Q: What does r2SCAN on HSE06 geometries give for Rh in an interstitial position in β-Si₃N₄ (charge +2, spin 1/2, about Ci symmetry, nucleus: Rh with 6 N at 2.29 to 2.49 Å, part of the defect and with the most spin)?
A: The spin-up minus spin-down electron count in the atom's Voronoi cell is 0.776 electrons.

Task: estimate the PBEsol on HSE06 geometries result for Ti in an interstitial position in cubic GaAs (charge +2, spin 1, about C3v symmetry, nucleus: Ga with 4 As at 2.36 to 2.53 Å and 1 Ti at 2.71 Å, 2.71 Å from the atom with the most spin).
Answer: spin-up minus spin-down electron count in the atom's Voronoi cell 0.027 electrons

Task: estimate the DD-PBE0 on HSE06 geometries result for the Nb–vacancy complex (Nb_{Zr}–V_{O}) in monoclinic ZrO₂ (charge -2, spin 1/2, on the O site with 4 Zr at a mean 2.21 Å, about C1 symmetry, nucleus: Zr with 6 O at 2.08 to 2.26 Å, 3.2 Å from the atom with the most spin).
Answer: spin-up minus spin-down electron count in the atom's Voronoi cell -0.007 electrons

Task: estimate the DD-PBE0 on HSE06 geometries result for Mg on Hf's site next to Y on Hf's site in HfZrO4 (Pc) (polar orthorhombic phase, Hf and Zr in alternate (001) planes, charge 0, spin 1/2, about C1 symmetry, nucleus: Hf with 8 O at 2.04 to 2.63 Å, 2.63 Å from the atom with the most spin) (remark: a lower, rearranged state exists).
Answer: spin-up minus spin-down electron count in the atom's Voronoi cell -0.009 electrons

Q: What does PBEsol on HSE06 geometries give for a Ni substitutional on Si in zincblende SiGe (F4̄3m, #216) (an ordered alloy, charge -1, spin 1/2, about Cs symmetry, nucleus: Ge with 1 Ni at 2.35 Å and 3 Si at 2.39 to 2.44 Å, 2.35 Å from the atom with the most spin, mean of 2 alike) (remark: not the lowest state that a search found; not HSE06's ground state)?
A: The spin-up minus spin-down electron count in the atom's Voronoi cell is 0.089 electrons.

Q: What does r2SCAN on HSE06 geometries give for a defect pair of Au on a lattice site and vanadium in an interstitial position in diamond cubic Si (charge +1, spin 1/2, about C2v symmetry, nucleus: Si with 4 Si at 2.36 to 2.37 Å, 4.73 Å from the atom with the most spin, mean of 2 alike) (remark: the ground state is unsure; may be spin-contaminated)?
A: The spin-up minus spin-down electron count in the atom's Voronoi cell is -0.034 electrons.

Task: estimate the HSE06 result for the Sc–vacancy complex (Sc_{Si}–V_{C}) in 4H-SiC (4H polytype, charge -2, spin 1/2, on the hexagonal site of C and the quasi-cubic site of Si, about Cs symmetry, nucleus: Si with 3 C at 1.90 to 1.95 Å, 2.73 Å from the atom with the most spin, mean of 2 alike).
Answer: spin-up minus spin-down electron count in the atom's Voronoi cell 0.208 electrons, s-projected spin magnetization within the atom's PAW sphere 0.030 electrons, p-projected spin magnetization within the atom's PAW sphere 0.072 electrons and d-projected spin magnetization within the atom's PAW sphere 0.005 electrons

Q: What does r2SCAN on HSE06 geometries give for Al on Hf's site next to F on O's site in HfO2 (Pca21) (charge -1, spin 1/2, on the O site with 3 Hf at a mean 2.10 Å, about C1 symmetry, nucleus: Hf with 7 O at 2.04 to 2.27 Å, 5.94 Å from the atom with the most spin) (remark: this charge is never the stable one; the electron may be partly the host's own)?
A: The spin-up minus spin-down electron count in the atom's Voronoi cell is 0.004 electrons.

Task: estimate the PBEsol on HSE06 geometries result for the C–vacancy complex (C_{Ge}–V_{Ge}) in diamond-cubic Ge (Fd3̄m, #227) (at the measured lattice, charge -1, spin 1/2, about Cs symmetry, nucleus: Ge with 1 C at 1.99 Å and 3 Ge at 2.48 to 2.51 Å, 1.99 Å from the atom with the most spin, mean of 3 alike) (remark: sensitive to the k-mesh).
Answer: spin-up minus spin-down electron count in the atom's Voronoi cell 0.003 electrons

Q: What does PBEsol on HSE06 geometries give for a Pd substitutional on Ti in rutile TiO₂ (charge +1, spin 1/2, about C1 symmetry, nucleus: Pd with 6 O at 1.94 to 1.98 Å, part of the defect, 1.94 Å from the atom with the most spin) (remark: a lower, rearranged state exists)?
A: The spin-up minus spin-down electron count in the atom's Voronoi cell is 0.129 electrons.

Task: estimate the r2SCAN on HSE06 geometries result for the B–Mn complex (B_{Ga}–Mn_{Ga}) in wurtzite GaN (P6₃mc, #186) (charge 0, spin 2, about C1 symmetry, nucleus: Mn with 4 N at 1.98 to 2.00 Å, part of the defect and with the most spin).
Answer: spin-up minus spin-down electron count in the atom's Voronoi cell 3.754 electrons

Q: What does DD-PBE0 on HSE06 geometries give for the La–Y complex (La_{Hf}–Y_{Hf}) in zircon-type HfSiO₄ (charge 0, spin 1, about C1 symmetry, nucleus: Hf with 8 O at 2.03 to 2.29 Å, 2.09 Å from the atom with the most spin) (remark: the defect's images may have set the spin's place)?
A: The spin-up minus spin-down electron count in the atom's Voronoi cell is -0.013 electrons.

Task: estimate the r2SCAN on HSE06 geometries result for the Li–Zr complex (Li_{Ga}–Zr_{Ga}) in monoclinic Ga₂O₃ (charge 0, spin 1/2, on the Ga site with 4 O at a mean 1.84 Å and the Ga site with 6 O at a mean 2.00 Å, about C1 symmetry, nucleus: Ga with 4 O at 1.83 to 1.86 Å, 3.28 Å from the atom with the most spin).
Answer: spin-up minus spin-down electron count in the atom's Voronoi cell -0.002 electrons

Q: What does r2SCAN on HSE06 geometries give for an Ir substitutional on Al in alpha-Al₂O₃ (R3̄c, #167) (charge -1, spin 1/2, about C1 symmetry, nucleus: O with 4 Al at 1.80 to 2.02 Å, 4.3 Å from the atom with the most spin)?
A: The spin-up minus spin-down electron count in the atom's Voronoi cell is 0.005 electrons.

Q: What does DD-PBE0 on HSE06 geometries give for the La–H complex (La_{Zr}–Hᵢ) in ZrSiO₄ (I4₁/amd, #141) (charge +2, spin 1, about C1 symmetry, nucleus: Si with 4 O at 1.60 to 1.64 Å, 1.64 Å from the atom with the most spin) (remark: the defect's images may have set the spin's place)?
A: The spin-up minus spin-down electron count in the atom's Voronoi cell is -0.015 electrons.

Q: What does PBEsol on HSE06 geometries give for Al on Ge's site next to F on O's site in α-quartz GeO2 (P3121) (charge +1, spin 1/2, about C1 symmetry, nucleus: F with 1 Al at 1.77 Å and 1 Ge at 1.88 Å, part of the defect, 2.87 Å from the atom with the most spin) (remark: HSE06, which gave the structure, may spread the hole too far)?
A: The spin-up minus spin-down electron count in the atom's Voronoi cell is -0.001 electrons.

Q: What does PBEsol on HSE06 geometries give for the B–N complex (B_{Si}–N_{O}) in sinoite (Si₂N₂O) (charge +1, spin 1/2, about C1 symmetry, nucleus: Si with 4 N at 1.66 to 1.77 Å, 1.75 Å from the atom with the most spin)?
A: The spin-up minus spin-down electron count in the atom's Voronoi cell is 0.004 electrons.

Task: estimate the r2SCAN on HSE06 geometries result for Nb on a lattice site in cubic diamond (C) (charge -1, spin 1, about Td symmetry, nucleus: C with 4 C at 1.49 to 1.56 Å, 2.59 Å from the atom with the most spin, mean of 12 alike).
Answer: spin-up minus spin-down electron count in the atom's Voronoi cell 0.027 electrons

Q: What does r2SCAN on HSE06 geometries give for a Ru substitutional on Sn in tetragonal rutile SnO₂ (charge +1, spin 3/2, about D2h symmetry, nucleus: Sn with 6 O at 2.06 to 2.13 Å, 3.74 Å from the atom with the most spin, mean of 4 alike)?
A: The spin-up minus spin-down electron count in the atom's Voronoi cell is 0.002 electrons.

Task: estimate the PBEsol on HSE06 geometries result for a Rh substitutional on Ga in InGaZnO₄ (P2/m, #10) (Ga and Zn ordered in rows, charge -1, spin 1/2, about Cs symmetry, nucleus: Rh with 5 O at 2.07 to 2.25 Å, part of the defect and with the most spin).
Answer: spin-up minus spin-down electron count in the atom's Voronoi cell 0.740 electrons

Q: What does PBEsol on HSE06 geometries give for a vacancy of Ga next to interstitial H in zinc-blende GaP (F-43m) (charge -1, spin 1/2, about Cs symmetry, nucleus: Ga with 4 P at 2.35 to 2.38 Å, 2.35 Å from the atom with the most spin)?
A: The spin-up minus spin-down electron count in the atom's Voronoi cell is 0.007 electrons.

Task: estimate the PBEsol on HSE06 geometries result for the Sc–vacancy complex (Sc_{Al}–V_{N}) in wurtzite AlN (charge +2, spin 1/2, about Cs symmetry, nucleus: Sc with 3 N at 2.01 to 2.06 Å, part of the defect and with the most spin).
Answer: spin-up minus spin-down electron count in the atom's Voronoi cell 0.236 electrons